First-principles data

At the PBE0-D3(BJ)//ωB97X-D3(BJ) level, the gas-phase dissociative electron attachment e⁻ + La(OMe)3 → La(OMe)2⁻ + OCH3 (remark: not checked against measurements) shows a minimum energy thermochemically required for the reaction at 0 K of 3.83 eV.

According to r2SCAN+rVV10, non-polar orthorhombic (Pbcn) HfO2 with uncompensated vacancies on 1.56% of the O sites (clamped to the polar phase's (001) plane at -2% biaxial strain, in its own lowest orientation, Hf32O63 cell) has a mean qB(Hf) of 2.70 e and a mean qB(O) of -1.37 e.

According to transition-state theory on optB88-vdW//r2SCAN+rVV10 (no better than guessing on published processes), the initial uptake of tetrakis(dimethylamido)hafnium after the inhibitor trimethoxy(propyl)silane (100 Pa; a layer with a one-molecule gap in each cell wherever it stays) on bare Pt(111) versus amorphous HfO2 with 6.7 OH per nm² (precursor at 10 Pa) (remark: r2SCAN+rVV10 missed its lab check on sticking probabilities; first steps on ideal surfaces, not a film's selectivity; one patch of a glass that a learned potential made; the limits are for a further step that takes 1 s or no time; this approach missed its lab check on selectivity; uptake on Pt(111) is rough) has a lower limit of log10 r_uptake(Pt(111)) − log10 r_uptake(HfO2) at 150 °C of 2.5 and an upper limit of log10 of the uptake rate on Pt(111) over that on HfO2 at 150 °C of 7.7.

According to r2SCAN, C at the Σ5 [001] symmetric tilt grain boundary with (210) boundary plane in fcc Rh (1.24 solute atoms per nm²) (remark: this method missed its lab check) has a most negative segregation energy among the sites, from the most stable site in bulk Rh (negative = attractive) of -1.05 eV.

At the ωB97M-V//ωB97X-D3(BJ) level, the gas-phase dissociative electron attachment e⁻ + MgCp(SH) → MgCp⁻ + SH (remark: not checked against measurements) shows a minimum energy thermochemically required for the reaction at 0 K of 2.69 eV.

At the HISS level, a regular Si-O bond near the interface of amorphous La2O3 on amorphous SiO2 (2.7 Å into the amorphous SiO2 from interface 1, total charge 0, reaction: Si-O + H2O → Si-OH + H-O) (remark: one path at one site in one model; not checked against measurements) shows an initial-state energy, EIS, with the lone neutral site and H2O in the gas phase as the energy zero of 0.89 eV and a relative energy of the final state (zero: separated neutral site and H2O gas molecule) of -0.92 eV.

According to PW6B95-D3(BJ)//ωB97X-D3(BJ), the exit-channel complex of the gas-phase Ti(CH3)Cl3 + Al(CH3)3 → Ti(CH3)2Cl2 + Al(CH3)2Cl ligand exchange (singlet) (remark: not checked against measurements) has a H(298 K) − ΣH(free reactants, 298 K) of -73.0 kJ mol⁻¹.

At the harmonic transition-state theory on r2SCAN+rVV10//rev-vdW-DF2 level, the reaction Ru(cymene)(chd)* → Ru(cyclo[CH2CHCHCHCHCH])(cymene)* + H* on Ru(0001) precovered with 3.8 NH per nm² (1.59 nm² cell, chd: 1,3-cyclohexadiene, cymene: p-cymene) (remark: the same calculation in rev-vdW-DF2 missed its lab check on clean surfaces' barriers; any barrier to entering the layer is left out; may be too fast, as any rise to the separated fragments isn't counted) shows a log10 of the reactive sticking coefficient at 300 °C, neglecting site blocking by the layer of -0.1.